Calculated properties

## zirconium titanium molybdenum nitride (ZrTiMo2N2) in Pm, monoclinic
r²SCAN results
mean atomic volume: 12.9 Å³/atom

## CaCdClIO2Pb in Cm, monoclinic
PBEsol results
incompressibility: 36 GPa